Calculated properties

| Crystal | Space group | Method | Magnetization M [Bohr magnetons per atom] |
|---|---|---|---|
| Lu2Ni14As3 | R32 | r2SCAN meta-GGA | 0.12 |
| chalcopyrite copper gallium telluride | - | HSEsol | 0.00 |
| LiIrTe4 | P2_1/c | r2SCAN meta-GGA | 0.00 |
| NaFe2Mo3O12 | P-1 | r2SCAN+U | 0.00 |
| KNaCdTe2 | P2/m | r2SCAN meta-GGA | 0.00 |
| Na2Zn2AsP | P4mm | r2SCANh | 0.00 |
| SrAgP | P-62m | r2SCAN meta-GGA | 0.00 |
| Ag3CrO4Cl | P4/nmm | r2SCAN meta-GGA | 0.00 |
| Ge2O3Cl2 | Ccc2 | r2SCAN+D4 | 0.00 |
| FeCoP2 | Pmc21 | r2SCAN meta-GGA | 0.25 |
| Rb9Mn2Sb2Cl7 | I4/mmm | r2SCAN+rVV10 | 0.00 |
| MnCrRh2O6 | P1 | r2SCAN+U | 0.00 |
| Na3As (sodium arsenide) | P6_3/mmc | r2SCAN meta-GGA | 0.00 |
| CrFe2SnGe2 | Amm2 | r2SCAN meta-GGA | 1.01 |
| ZnCoO2 | P3m1 | r2SCAN+rVV10 | 0.00 |
| OsReCl6 | P-31m | r2SCAN meta-GGA | 0.06 |
| Sr2CoAl6 | Fm-3m | DFT (PBE) | 0.00 |
| VFe2Ru | F-43m | r2SCAN meta-GGA | 1.22 |
| V3O5 (trivanadium pentoxide) | Cmcm | r2SCAN meta-GGA | 0.62 |
| BaSO4 (barium sulfate) | P-1 | r2SCAN meta-GGA | 0.00 |
| CeRu5Al4 | C2/m | r2SCAN meta-GGA | 0.00 |
| Si2O3F2 | Fdd2 | DFT (PBE) | 0.00 |
| Lu5IrPb4 | P4/mcc | r2SCAN meta-GGA | 0.00 |
| Cd3AsAt3 | Pm | r2SCAN+rVV10 | 0.00 |
| BaCr2H4O | I4mm | r2SCAN meta-GGA | 0.00 |
| ZrPd3Si3 | Cmcm | DFT (PBE) | 0.00 |
| Y3FeAl3Ge2 | P-62m | r2SCAN meta-GGA | 0.00 |
| Tl2CdSiTe4 | I-42m | r2SCAN+rVV10 | 0.00 |
| Li4MnOCl4 | Cm | r2SCAN meta-GGA | 0.00 |
| Na3MgSbO5 | C2/m | r2SCAN meta-GGA | 0.00 |
| AcRhTe | P2_13 | r2SCAN meta-GGA | 0.00 |
| Pt7ZnSi | Amm2 | r2SCAN meta-GGA | 0.00 |